Simulation summary

CaRh2P2 (space group I4/mmm) was studied in PBEsol, where its DOS near E_F (about ±0.2 eV) equals 0.568 states/eV per atom, its G_VRH equals 80.04 GPa, its VRH Young's modulus equals 204.1 GPa, its C11 equals 240.8 GPa, its C12 equals 93.81 GPa and its C13 equals 108.4 GPa.